Simulation summary

r²SCAN+rVV10 predicts that an O atom (in C2H6InO3; bonded to 2 O) of the adsorbed product of the step O-InMe2* + O3 → O-InMe(OOOMe)* (earlier: InMe3 binds at O-H and loses Me as CH4) on α-cristobalite SiO2(101) surface with 4.9 single silanol groups per nm² (coverage 0.61 per nm²) (remark: the product may have lower forms) has a shortest O–O bond length of 1.43 Å, an upper end of the O–O bond-length range of 1.47 Å and a vertical offset Δz from the highest non-H atom of the pre-adsorption surface of 2.8 Å.